* sulfur impurity at the CSL Σ9 (221)[11̄0] symmetric tilt boundary in fcc iridium, X_Ir substitutional at the GB, distance to GB plane 0.8 Å, one X atom per 0.89 nm²: r²SCAN (remark: this method missed its lab check) segregation energy from a substitutional site in bulk Ir (negative if bound) -0.95 eV